Simulation summary

Calculations on KSnH (Ama2) (-3% biaxial strain in the (001) plane, other dimensions held) with N12-SX yield a computed lowest direct bandgap of 0.890 eV.
Calculations on Ba2Au (#164) with PET-OMat-S (machine-learned potential) yield an enthalpy of formation of -0.5 eV/atom.
Calculations on GaAl4P2As3 (#119) with DFT (LDA) yield an orientationally averaged effective hole mass (harmonic average) of 0.252 m0, an isotropic shear modulus μ (Hill approximation) of 46.21 GPa, an E_VRH of 116.2 GPa, a second-order elastic constant C11 of 150.6 GPa and a second-order elastic constant C12 of 30.48 GPa.
With PBEsol+D3(BJ), we obtain for RbCd4P2As (#166) a bulk modulus B0 of 49 GPa.
With DFT (LDA), we obtain for chalcopyrite ZnGeSb2 (biaxial ε∥ = -3%, (001) plane) a mean atomic volume of 26 Å³ per atom.
With DFT-PBEsol, we obtain for Mg3Zn5S7Se (#156) a polarization-averaged long-wavelength refractive index of 2.331.
With DFT-r2SCAN, we obtain for NbRuIrMo (#47) (same cell size and shape as NbRuIrCo) a mean nearest-neighbour distance of 2.674 Å and a mean distance d_avg of the 12 nearest atoms from the Mo site of 2.692 Å.
Calculations on MgHfPd2 (Fm-3m) with DFT-PBEsol (remark: without LO-TO splitting) yield an ω_max(Γ) of 267 cm⁻¹.